Calculated properties

LiAc2MoO6 [P21/c] was studied in r²SCAN+U, where its absolute value of the spin moment μS at the Mo site (SOC included) equals 0.52 Bohr magnetons and its total ms (with SOC) equals 1.00 μB per formula unit.
Within r²SCAN, PdZrF6 [P-31c] is found to have an electron effective mass me* along the c direction of 32 m_e.
Within r²SCAN, Zr3NbAl8 [R3m] is found to have a bulk modulus B0 of 128 GPa.
Au3Zn8 [C2/m] was studied in r²SCAN, where its computed band gap with SOC equals 0.00 eV.